Computed values

At the HSE06 ΔSCF on r2SCAN+rVV10 geometries level, a C atom (in C12H34HfN4; bonded to 2 H, N and C; one of 4 alike) of reacted Hf(NEtMe)4 (turned into C12H34HfN4 (with H2 from the slab, on O)) on α-cristobalite SiO2(101) surface with 4.9 single silanol groups per nm² (coverage = 0.61/nm2) (remark: not checked against measurements; other products may be lower) shows a core-level C 1s binding-energy shift (relative to C bonded to 2 H, N and C in gaseous Hf(NEtMe)4) of 1.07 eV.
At the RPBE on r2SCAN geometries level, vacancy-assisted Ru migration in TaN in P-6m2 (substitutional on the N site, paired with a N vacancy, chemical potentials limited by the elemental phases or spontaneous vacancy formation, competing compounds neglected) (remark: the same calculation in r2SCAN missed its lab check; may not be converged with the cell's size; diffusion in real samples may be far faster) shows an activation energy of diffusion with equilibrium vacancies (Ta-rich) of 3.76 eV and an activation energy of diffusion with equilibrium vacancies (N-rich) of 5.65 eV.
According to r2SCAN+rVV10, the reaction MoOF4 → MoOF3* + F* on a-HfO2 with a surface OH coverage of 6.7 per nm² (1.19 nm² surface unit cell) (remark: one patch of a glass that a learned potential made; other bonds change too) has a Bader charge of the reacting Hf atom at the transition state of 2.76 e, a Bader charge of the reacting O atom at the transition state of -1.12 e, a Bader charge of the reacting Mo atom at the transition state of 2.93 e and a Bader charge of the reacting F atom at the transition state of -0.76 e.
At the PBE0-D3(BJ) level, the gas-phase reaction Hf(SH)4 → Hf(SH)3 + SH shows a Hf-S distance to the leaving ligand in the reactant of 2.408 Å, a total Wiberg-Mayer bond order to the leaving ligand of 1.11, a relaxed force constant of the bond that breaks of 203 N/m, a Bader charge on the leaving ligand in the reactant of -0.55 e and an electronic dissociation energy to unrelaxed fragments of 427 kJ/mol.